Simulation summary

Sr3Au2In9 (#71) | DFT-r2SCAN | first-neighbor distance r(Au–In) 2.87 angstrom | In–In nearest-neighbor distance 2.93 angstrom | first-neighbor distance r(Sr–Au) 3.40 angstrom | first-neighbor distance r(Sr–In) 3.48 angstrom